## P at the Σ5 (001) twist grain boundary in fcc Ir, one solute per 0.74 nm² of boundary area
r2SCAN results
remark: this method missed its lab check
ΔE_seg for the most stable segregation site, bulk Ir substitutional reference (negative = attractive): -1.62 eV